DFT results

PtCoOSe in #160, +2.25% uniaxial deformation along [1-100], cell otherwise fixed; DFT (r2SCAN); mean Fermi velocity ⟨vF⟩ 4.242 10⁵ m/s
Ni3Pd in #65, P = 16 GPa; DFT (PBE); mean Fermi velocity ⟨vF⟩ 2.961 10⁵ m/s; spin polarization around the Fermi energy -59.80 %; maximum site-projected spin moment 0.642 Bohr magnetons
NbAu2 in #191, P = 3 GPa; LDA+U (remark: doubtful); mean Fermi velocity ⟨vF⟩ 6.446 10⁵ m/s
Pt3In in #221, using the Pt3Ag cell parameters; DFT (PBE); mean Fermi velocity ⟨vF⟩ 4.190 10⁵ m/s
MnSb in #194; RPBE (remark: doubtful); mean Fermi velocity ⟨vF⟩ 4.615 10⁵ m/s
TiO in #225; DFT (PBEsol); mean Fermi velocity ⟨vF⟩ 5.898 10⁵ m/s
Ta2MoLi in #225, using the Ta2MoZn cell parameters; DFT (r2SCAN) (remark: doubtful); mean Fermi velocity ⟨vF⟩ 3.992 10⁵ m/s
W2CoNi in #123; LAK (remark: not the ground state; doubtful); mean Fermi velocity ⟨vF⟩ 3.647 10⁵ m/s